Simulation summary

| Formula | Space group | Theory | Remark | Heat of formation [eV per atom] |
|---|---|---|---|---|
| As2 In3 P1 | C2221, #20 | DFT (PBEsol) | - | -0.19 |
| As2 Cs2 Ni1 | Cmcm, #63 | DFT (PBE) | - | -0.42 |
| Al4 Ir1 Ni1 Rh2 | Pmm2, #25 | DFT (PBEsol) | - | -0.93 |
| WMo3Ag2Pt2 | Pmm2 | DFT (PBEsol) | - | 0.11 |
| ThPt2Ge2 | P4/nmm | r2SCAN meta-GGA | - | -0.99 |
| LaMnAu2 | P4/mmm | revPBE | doubtful: it includes the strain energy of another functional's geometry | -0.38 |
| Cd2SnZnO4 | Pmm2 | DFT (PBEsol) | doubtful: it includes the strain energy of another functional's geometry | -1.17 |
| Ge8SSe4Te3 | Pm | rVV10 | doubtful: it includes the strain energy of another functional's geometry | -0.19 |
| Al8 Fe4 Lu1 | I4/mmm, #139 | DFT (PBE) | - | -0.43 |
| Mg1 Se1 Sn1 Te1 | P-6m2, #187 | PET-MAD-S 1.6 (machine-learned potential) | doubtful: it includes the strain energy of another functional's geometry | -0.51 |
| mercurous molybdate | I4/mmm, #139 | DFT (PBE) | - | -0.97 |
| Bi2 S1 Te2 | R3m, #160 | rev-vdW-DF2 | - | -0.32 |